Simulation summary

| crystal | theory | remark | barrier height Φ$_{Bn}$ [eV] | barrier height Φ$_{Bp}$ [eV] |
|---|---|---|---|---|
| VN(100)/Mg$_{2}$Si(110) | r2SCAN+rVV10 with HSE06 band edges | this method failed a lab check: a barrier's change between two metals on one substrate | 0.135 | 0.403 |